Calculated properties

We ran HISS on Ta₂Ti₃Ir (No. 166) and found that its volume is 16.5 Å³/atom.

We ran r2SCAN+SOC on Ba4SSe3 (Cmmm) (-1.2% biaxial strain in the (100) plane) and found that its calculated band gap is 2.24 eV.

We ran SG4 on Ca₆AlPbO₂ (No. 225) and found that its density of states within about 0.4 eV of the Fermi level is 0.514 states/eV per atom, its shear modulus (Hill average) is 32.72 GPa, its Young's modulus (Hill average) is 81.86 GPa, its highest zone-centre vibration of the computed cell is 327.9 cm⁻¹, its energy of mixing from Ca3AlO and Ca3PbO in the Pm-3m structure is 11.37 meV/atom and its Poisson's ratio (Hill average) is 0.251.

We ran DFT (PBEsol) on Rb₂AsAgCl₆ (No. 225) (same cell size and shape as Rb₂ScAgCl₆) and found that its lowest optical phonon at the zone centre (negative if imaginary) is -27.11 cm⁻¹.